Computed values

Compound & Space group & Functional & Result & expt. \\
\hline
V3BC2 & Cmcm & r²SCAN & calculated density 5.76 g/cm3; decomposition energy (negative if stable) 46 meV/atom; E$_{coh}$ per atom 6.57 eV per atom; DOS at E$_{F}$ 0.46 per eV per atom & - \\
hexagonal Sn$_{2}$NbTe$_{6}$ & P6$_{3}$/mmc, #194 & r2SCAN+rVV10 & calculated density 6.53 g/cm3; decomposition energy (negative if stable) 113 meV/atom; E$_{coh}$ per atom 3.42 eV per atom; DOS at E$_{F}$ 0.46 per eV per atom & - \\
HfMo2Mn & C2 & r²SCAN & calculated density 10.38 g/cm3; decomposition energy (negative if stable) 56 meV/atom; E$_{coh}$ per atom 5.29 eV per atom; DOS at E$_{F}$ 0.56 per eV per atom & - \\
Sc5Ge2 & Pnma & r²SCAN & calculated density 4.02 g/cm3; decomposition energy (negative if stable) 60 meV/atom; E$_{coh}$ per atom 4.63 eV per atom; DOS at E$_{F}$ 0.39 per eV per atom & - \\
monoclinic Ag$_{2}$Cu$_{2}$O$_{2}$(SeO$_{3}$) & P2$_{1}$/m, #11 & r2SCAN+rVV10 & calculated density 5.84 g/cm3; decomposition energy (negative if stable) 104 meV/atom; E$_{coh}$ per atom 3.73 eV per atom & - \\
PtAs2 & R-3m & r2SCAN+rVV10 & calculated density 9.38 g/cm3; E$_{coh}$ per atom 4.40 eV per atom; DOS at E$_{F}$ 0.227 per eV per atom & PtAs2 (sperrylite, Pa-3): density 10.6 g/cm³ \\
rhombohedral diantimony tritelluride (Sb$_{2}$Te$_{3}$) & R$\bar{3}$m, #166 & vdW-DF3-opt2 & calculated density 6.33 g/cm3; decomposition energy (negative if stable) -26 meV/atom; DOS at E$_{F}$ 0.00 per eV per atom & Sb2Te3 (trigonal, R-3m): density 6.505 g/cm³ \\
hexagonal ScAuSi & P6$_{3}$/mmc, #194 & r²SCAN & calculated density 8.18 g/cm3; E$_{coh}$ per atom 4.78 eV per atom; DOS at E$_{F}$ 0.376 per eV per atom & - \\